DFT results

At the VASP (HSE06 single points, Freysoldt) level, threefold vacancy beside Ti and Mg in polar HfO2 at Δμ(O) = −4.5 eV (remark: Fermi level 2 eV below the conduction edge) shows an E^f of 1.86 eV.
According to HSE06 hybrid DFT, threefold F beside Ge and Y in ZrO2 at Δμ(O) = −3.7 eV (remark: Fermi level 2 eV below the conduction edge) has an E^f of 1.51 eV.
According to VASP (PBEsol, Makov-Payne), Y2O3 containing four-coordinated fluorine next to titanium at a relative chemical potential Δμ(O) of −2 eV (remark: Fermi level 2 eV below the conduction edge) has an E^f of 0.289 eV.